DFT results

DFT-r2SCAN run on Ca3Ga2O6 (I4/mmm) finished: E_form = -2.68 eV per atom
r2SCAN+rVV10 run on Bi2Sb2Te3 (No. 166) finished: E_form = -0.10 eV per atom
DFT-r2SCAN run on LiCdBO3 (P-6) finished: E_form = -2.15 eV per atom
r2SCAN+rVV10 run on O11Se2Ta2 (No. 166) finished: E_form = -1.76 eV per atom
r2SCAN+U run on O7Sr3TaTi (No. 44) finished: E_form = -3.32 eV per atom
DFT-r2SCAN run on CrO5Se (No. 2) finished: E_form = -1.21 eV per atom
DFT-r2SCAN run on Ba2F8Ge (No. 12) finished: E_form = -3.57 eV per atom
DFT-r2SCAN run on Ca2AlSbO6 (P21/c) finished: E_form = -2.80 eV per atom
r2SCAN+rVV10 run on ordered Mg0.2Cd0.8Te (No. 119) finished: E_form = -0.62 eV per atom
DFT-r2SCAN run on BaRhF6 (barium hexafluororhodate(IV)) (No. 148) finished: E_form = -2.76 eV per atom
DFT-r2SCAN run on Bi14O16(SO2)(SO4)4 (C2) finished: E_form = -1.39 eV per atom
DFT-r2SCAN run on CNTi2 (No. 166) finished: E_form = -1.50 eV per atom
r2SCAN+rVV10 run on Ba2LaGaS5 (P-1) finished: E_form = -2.09 eV per atom
r2SCAN+U run on CuNi3O4 (Cmmm) finished: E_form = -1.09 eV per atom
r2SCAN+rVV10 run on Se6SnTe2 (No. 12) finished: E_form = -0.14 eV per atom
DFT-r2SCAN run on Ba2O6TiZr (No. 225) finished: E_form = -3.50 eV per atom
r2SCAN+U run on C2MnO6Zn (No. 148) finished: E_form = -1.76 eV per atom
DFT-r2SCAN run on ordered Mg0.5Zn0.5F2 (No. 30) finished: E_form = -3.21 eV per atom
DFT-r2SCAN run on Ba(OH)Cl (Pnma) finished: E_form = -2.34 eV per atom [lab value: BaCl2Ba(OH)2 (phase not stated): formation enthalpy -1824.4 kJ/mol (298 K)]
r2SCAN+U run on CrF5MgS (No. 2) finished: E_form = -2.78 eV per atom
DFT-r2SCAN run on AgF4In (No. 14) finished: E_form = -2.25 eV per atom
DFT-r2SCAN run on ABW-type AlO4RbSi finished: E_form = -3.02 eV per atom
DFT-r2SCAN run on Ba4PdO6 (R-3c) finished: E_form = -2.32 eV per atom
r2SCAN+U run on K2NiF4-type NiO4Pr2 finished: E_form = -2.93 eV per atom
DFT-r2SCAN run on B2CRh2Th (No. 139) finished: E_form = -0.74 eV per atom
r2SCAN+rVV10 run on ordered PtSe1.5S0.5 (No. 164) finished: E_form = -0.44 eV per atom
r2SCAN+rVV10 run on Ba2GaS5Sb (No. 62) finished: E_form = -1.53 eV per atom
DFT-r2SCAN run on LuPPt (No. 187) finished: E_form = -1.42 eV per atom
DFT-r2SCAN run on CaO7Si2Zr (No. 5) finished: E_form = -3.35 eV per atom
DFT-r2SCAN run on YTa7O19 (P-6c2) finished: E_form = -3.20 eV per atom
DFT-r2SCAN run on ZnIn2SnO6 (R3) finished: E_form = -1.77 eV per atom
r2SCAN+U run on MgMnP4O12 (C2/c) finished: E_form = -2.56 eV per atom